DFT results

Co3Rh2NiAl6 (space group Immm) by HISS (remark: doubtful: the cells may be in different spin or electronic states, so their differences needn't come from the stated change) → energy of mixing from Rh5NiAl6 and Co5NiAl6 in the Immm structure 110.7 meV/atom